## clean molybdenum (110) versus OH-terminated amorphous SiO2 (4.1 OH/nm²), initial uptake of tricarbonyl(cycloheptatriene)molybdenum after the inhibitor ethanol (100 Pa; a full layer wherever it stays), precursor gas at 10 Pa
transition-state theory on r2SCAN+rVV10 (no better than guessing on published processes) results
remark: this method missed its lab check on sticking probabilities; first steps on ideal surfaces, not a film's selectivity; one patch of a glass that a learned potential made; the slab has a lower form; this approach missed its lab check on selectivity; uptake on Mo(110) is rough; uptake on SiO2 may be too low
lg of the substrate-to-substrate uptake rate ratio, Mo(110) divided by SiO2, T = 150 °C: -13.8